DFT results

The reaction CH3* → CH3(g) (desorption of a radical) at a surface Si atom at a step's edge on otherwise H-passivated 4H-SiC(000-1) surface with bilayer-high steps (a neighbouring Si bears H, 2.62 nm² cell) was studied in RPBE//r2SCAN+rVV10 (remark: not checked against measurements), where its desorption energy, ΔE_des equals 3.08 eV.
Within RPBE//r2SCAN+rVV10, the reaction C2H5* → C2H5(g) (desorption of a radical) at a surface Ga atom at the trench's edge on otherwise clean GaAs(001)-β2(2×4) (a neighbouring As bears nothing, 2.55 nm² cell) (remark: not checked against measurements) is found to have a desorption energy, ΔE_des of 0.91 eV.